Computed values

GFN1-xTB (tight binding) run on WS2, sheet, +0.75% biaxial strain in its plane (remark: without LO-TO splitting) finished: top zone-centre optical mode = 445 cm-1
PET-OMat-S (machine-learned potential) run on Mg₃Cd₄SeTe₆ (space group Cm) (remark: without LO-TO splitting) finished: top zone-centre optical mode = 268 cm-1
MACE-MPA-0 (machine-learned potential) run on CdCoAl4 (space group Pmma) (remark: without LO-TO splitting) finished: top zone-centre optical mode = 375 cm-1
DFT (PBEsol) run on Li₄InVO₆ (space group Cm) (remark: without LO-TO splitting) finished: top zone-centre optical mode = 846 cm-1
DFT (PBE) run on GaAl₅N₆ (space group P31m), under biaxial strain of -1% in the (112̄0) plane (remark: without LO-TO splitting) finished: top zone-centre optical mode = 723 cm-1
DFT (PBEsol) run on In₂GaP₃ (space group Imm2), constrained to the In₂GaAs₃ lattice (remark: without LO-TO splitting) finished: top zone-centre optical mode = 306 cm-1
DFT (PBE) run on corderoite (Hg₃S₂Cl₂), external pressure of 2 GPa (remark: without LO-TO splitting) finished: top zone-centre optical mode = 304 cm-1
PET-MAD-S 1.6 (machine-learned potential) run on Y₂In₃N₅ (space group Immm) (remark: without LO-TO splitting) finished: top zone-centre optical mode = 578 cm-1